Simulation summary

Within PBE0-D3(BJ)//ωB97X-D3(BJ), dissociative electron ionisation of isolated Mo(CO)6 (products: Mo(CO)5, CO⁺, 2 e⁻) (remark: not checked against measurements) is found to have a thermochemical threshold energy at 0 K of 15.71 eV.
Re_{Al} in Al6Re [Cmcm, No. 63] (Wyckoff multiplicity 8, site symmetry ..m) was studied in r²SCAN, where its relaxation volume (112-site supercell) equals -1.1 Å³.
Within PBE0-D3(BJ)//ωB97X-D3(BJ), the gas-phase ion-pair formation e⁻ + BCl2(SMe) → BCl(SMe)⁺ + Cl⁻ + e⁻ (remark: not checked against measurements) is found to have a thermochemical threshold energy at 0 K of 8.43 eV.
Cs2Cu5Se4 [Cmcm, No. 63] (after r2SCAN structural relaxation, unit cell with a < c < b) was studied in r²SCAN, where its product ρλ of resistivity and mean free path (constant mean free path, along a) equals 19.4 ×10⁻¹⁶ Ω m², its product ρλ of resistivity and mean free path (constant mean free path, along b) equals 620 ×10⁻¹⁶ Ω m², its product ρλ of resistivity and mean free path (constant mean free path, along c) equals 154 ×10⁻¹⁶ Ω m² and its product ρλ of resistivity and mean free path (constant mean free path, from the conductivity's mean over directions) equals 50.2 ×10⁻¹⁶ Ω m².
The reaction O-H* + Ru(EtCp)2 → O-Ru(EtCp)* + EtCpH (Ru(EtCp)2 = bis(ethylcyclopentadienyl)ruthenium) at a full inhibitor layer of (dimethylamino)trimethylsilane (bound by SiMe3(NMe2) + H* → SiC3H9* + C2H7N; 0.7 per nm²) on methylated amorphous SiO2 with 2.8 × 10¹⁴ Si-CH3/cm² and 1.4 × 10¹⁴ OH/cm² (SiOCH model) (cell footprint 1.45 nm²) was studied in rev-vdW-DF2//r²SCAN+rVV10 (remark: not checked against measurements; one patch of a glass that a learned potential made; the slab may have a lower form), where its transition-state energy (relative to the separated reactants) equals 1.81 eV, its activation barrier (from the adsorbed state) equals 2.48 eV, its shift of the transition-state energy by the inhibitor (inhibited less uninhibited surface, each at its best site) equals 0.61 eV, its reaction energy (from the separated reactants to the adsorbed products) equals 1.04 eV and its reaction energy (from the separated reactants to the separated products) equals 2.47 eV.
the reaction 16/3 RuAl(s) + [RuCl2(CO)3]2(g) → 2 Al2O3(s) + 22/3 Ru(s) + 6 C(s) + 2/3 [AlCl3]2(g) was studied in r²SCAN+rVV10//rev-vdW-DF2 (remark: this method missed its lab check, putting depositions too far uphill), where its electronic reaction energy equals -20.96 eV, its reaction free energy with each gas at 1 bar (200 °C) equals -19.28 eV, its reaction free energy with each gas at 1 bar (300 °C) equals -18.93 eV and its reaction free energy with each gas at 1 bar (400 °C) equals -18.57 eV.
An In atom (bonded to 5 O; 2.69 Å from the defect) at interstitial H (charge +1; as a hydroxyl; nearest metals Ga at 2.4 Å, In at 2.7 Å, In at 2.7 Å, Ga at 3.0 Å and Zn at 3.3 Å) in amorphous multicomponent oxide with In, Ga and Zn cations in a mole ratio of 1:3:2 was studied in LAK on r²SCAN geometries (remark: such values missed their lab check, which had only other elements; a learned potential made the glass), where its quadrupole coupling C_Q of ¹¹⁵In equals 156 MHz.
Within LAK ΔSCF on r²SCAN geometries, an O atom (neighbours Ga at 1.89 Å (which has 4 O), In at 2.13 Å (5 O), In at 2.27 Å (5 O), In at 2.32 Å (5 O)) in amorphous multicomponent oxide with In, Ga and Zn cations in a mole ratio of 2:2:1 (melt-quench model no. 7, without defects) (remark: not checked against measurements; a learned potential made the glass) is found to have a core-level O 1s binding-energy shift (relative to its element's mean in the defect-free film) of 0.34 eV.
Al8Mo3 [C2/m] (0.2 at.% excess Al, cell with β = 101°) was studied in PBEsol + dilute-defect thermodynamics (remark: the same calculation in r2SCAN missed its lab check on diffusion in compounds; a lower path may exist), where its effective activation energy at 300 °C of diffusion by the Mo vacancy, formation plus migration (along b) equals 3.96 eV, its effective activation energy at 300 °C of diffusion by the Al antisite-vacancy pair, formation plus migration (along b) equals 3.95 eV, its effective activation energy at 300 °C of diffusion by the Mo antisite-vacancy pair, formation plus migration (along b) equals 6.76 eV, its effective activation energy at 300 °C of diffusion by the divacancy, formation plus migration (along b) equals 5.27 eV and its effective activation energy at 300 °C of diffusion by the Mo interstitial, formation plus migration (along b) equals 7.45 eV.
Within PBEsol ΔSCF on r²SCAN+rVV10 geometries, a C atom (bonded to 3 H and N; C-N 1.44 Å) of intact adsorbed Al(NMe2)3 on pristine NiAl(110) (θ = 1.08 nm⁻²) (remark: not checked against measurements; the hole is probably overscreened in this small cell) is found to have a core-level C 1s binding-energy shift (relative to C bonded to 3 H and N in gaseous Al(NMe2)3, after adding the adsorbate-free surface's work function) of -1.21 eV.
Within optB88-vdW//r²SCAN+rVV10, the reaction [O]* + MoCl5 → Cl* + [O]MoCl4 at a full inhibitor layer of butanoic acid (bound by nPrCOOH → C4H7O* + O* + ½ H2; 3.9 per nm²) on bare Mo(110) surface (cell footprint 1.54 nm²) (remark: not checked against measurements; the adsorbed precursor is ionized, so this holds only at about one per cell) is found to have an activation barrier (from the adsorbed state) of 0.84 eV.
the gas-phase reaction LaCl3(NCMe) → LaCl3 + MeCN (NCMe: acetonitrile) was studied in PBE0-D3(BJ), where its La-N distance to the leaving ligand in the reactant equals 2.624 Å, its total Wiberg-Mayer bond order to the leaving ligand equals 0.35, its relaxed force constant of the bond that breaks equals 61 N/m, its Bader charge on the leaving ligand in the reactant equals 0.06 e and its electronic dissociation energy to unrelaxed fragments equals 111 kJ/mol.
An In atom (bonded to 5 O and 1 H; to 6 O without the defect; 1.92 Å from the defect) at an O vacancy holding one H (charge +1; as H on metal; the missing O was bonded to 1 In, 1 Ga and 2 Zn; nearest metals Zn at 1.6 Å, In at 2.2 Å, Zn at 2.6 Å, Ga at 3.1 Å and In at 3.4 Å) in non-crystalline InGaZnO4 formed by cooling at 270 kelvin per picosecond was studied in r²SCAN (remark: not checked against measurements; a learned potential made the glass; includes a lasting rearrangement of the glass; without the cell's charged background, about 0.2 eV higher per unit of positive charge; with the core hole its sign may differ), where its initial-state In 1s binding-energy shift (relative to its element's mean in the defect-free film) equals 0.15 eV and its initial-state In 1s binding-energy shift (relative to the same atom without the defect) equals 0.28 eV.
Within r²SCAN with a full core hole, an O atom (neighbours Ga at 1.88 Å (which has 3 O), Zn at 1.96 Å (4 O), In at 2.24 Å (5 O), Zn at 2.31 Å (4 O); 2.24 Å from the defect) at an O vacancy (charge 0; the missing O was bonded to 2 In, 1 Ga and 1 Zn; nearest metals Ga at 1.5 Å, In at 1.9 Å, Zn at 2.0 Å, In at 2.6 Å and Ga at 3.0 Å) in amorphous multicomponent oxide with In, Ga and Zn cations in a mole ratio of 3:1:2 (remark: such values missed their lab check; a learned potential made the glass) is found to have a shift of the onset of the O K-edge absorption (relative to the same atom without the defect) of -0.15 eV and a shift of the centroid of the O K-edge absorption (relative to the same atom without the defect) of -0.43 eV.
Within r²SCAN+rVV10, Zr(NEtMe)4 adsorbed on Si(100)-(2×1), with one OH and one H on each dimer, and every OH on the same side of the row (coverage 0.42 per nm², reacted: ZrC12H33N4 (with H from the surface, on O)) (remark: not checked against measurements; other products may be lower) is found to have a reactive adsorption energy from the gas (negative if exothermic) of -2.51 eV.
Within rev-vdW-DF2//r²SCAN+rVV10, tricarbonyl(trimethylenemethane)ruthenium adsorbed on a full inhibitor layer of butylamine (bound by BuNH2 → C4H10N* + ½ H2; 2.5 per nm²) on bare Ru(0001) surface (cell footprint 1.57 nm²) (remark: not checked against measurements; it binds more strongly between the inhibitors) is found to have a molecular adsorption energy (negative if bound) of -0.53 eV.